DFT results

The (Si_Hf–C_O) defect complex in baddeleyite-type hafnium dioxide (3-coordinate O site, mean O–Hf bond length 2.08 Å, spin-only moments 1 μB (charge +3) and 0 μB (charge +2)) was studied in HISS (remark: it has rearranged away from the named sites), where its configuration-coordinate difference ΔQ between the q = +3 and q = +2 equilibrium geometries equals 2.80 amu^½ Å and its peak atomic displacement for the +3/+2 charge-state pair equals 0.25 Å. The (V_Zn–Sn_In) defect complex in InGaZnO4 (indium gallium zinc oxide) (space group P2/m) (cation-ordered structure, In site coordinated by 6 O, average distance 2.19 Å, total magnetic moment 1 μB for q = 0 and 0 μB for q = -1) was studied in DFT-HSE06 (remark: one charge is never the lowest (negative U)), where its configuration-coordinate difference ΔQ between the q = 0 and q = -1 equilibrium geometries equals 4.00 amu^½ Å and its peak atomic displacement for the 0/-1 charge-state pair equals 0.28 Å. A vacancy of O next to a vacancy of O in α-Al2O3 (space group R-3c) (net spin 1 μB at charge +1 and 0 μB at charge 0) was studied in DFT-HSE06, where its configuration-coordinate difference ΔQ between the q = +1 and q = 0 equilibrium geometries equals 1.56 amu^½ Å and its peak atomic displacement for the +1/0 charge-state pair equals 0.15 Å. Within DFT-HSE06, the (Sb_Si–Bi_Si) defect complex in diamond cubic elemental silicon (space group Fd-3m) (total spin moment of 1 μB in the +1 charge state and 0 μB in the 0 charge state) (remark: it has rearranged away from the named sites; the pair isn't bound at some charges) is found to have a configuration-coordinate difference ΔQ between the q = +1 and q = 0 equilibrium geometries of 10.94 amu^½ Å and a peak atomic displacement for the +1/0 charge-state pair of 0.78 Å.